Calculated properties

CsKTe in #129 by HSE => crystal density 3.450 g cm⁻³, mean nearest-neighbor separation 3.604 Å, lattice constant a 5.590 Å, cell length c 9.230 Å, average Te-site bond length (9 nearest neighbors) 3.815 Å